{"compound": "(013)-oriented WCoB surface", "space_group": "Pnma", "system": "NM calculation", "method": "DFT-r2SCAN", "WF [eV]": 4.75}
{"compound": "(112)-oriented MgFe₂Ir₄Al surface", "space_group": "P4/mmm", "method": "DFT-r2SCAN", "WF [eV]": 4.81}
{"compound": "(013)-oriented InSn₃Sb surface", "space_group": "Imma", "method": "r2SCAN+rVV10", "WF [eV]": 4.54}
{"compound": "(021)-oriented FeCoNi₄ surface", "space_group": "Pmmm", "method": "DFT-r2SCAN", "WF [eV]": 4.66}
{"compound": "(170)-oriented ScNiAl₂ surface", "space_group": "Cmcm", "system": "NM calculation", "method": "DFT-r2SCAN", "WF [eV]": 3.58}
{"compound": "(021)-oriented Zr₃Co surface", "space_group": "Cmcm", "system": "NM calculation", "method": "DFT-PBEsol", "WF [eV]": 3.24}
{"compound": "(01-12)-oriented Y₂HfH₇ surface", "space_group": "P-3m1", "method": "DFT-r2SCAN", "WF [eV]": 2.32}
{"compound": "FeTe2", "space_group": "C2/m", "system": "(100) surface", "method": "r2SCAN+rVV10", "WF [eV]": 4.85}